First-principles data

Within PET-MAD, the (010) surface of Zn15PdTe15 (Pmn21) is found to have a machine learning force field (MLFF) energy of nondissociative H2S adsorption at MLFF-relaxed geometries of -0.75 eV.